First-principles data

With r2SCAN, we obtain for a (01-12)-oriented surface of Mn4Fe3Al (space group R-3m) a surface formation energy of 1.99 J m-2.
With r2SCAN, we obtain for the (110) surface of FePt8 (space group I4/mmm) a surface formation energy of 1.96 J m-2.
With r2SCAN, we obtain for a (1 0 1)-oriented surface of bilayer Ruddlesden-Popper Sr3Mo2O7 a surface formation energy of 1.22 J m-2.
Calculations on a (0 0 1)-oriented surface of HfTiN2 (space group P4/mmm) with r2SCAN+rVV10 yield a surface formation energy of 1.94 J m-2.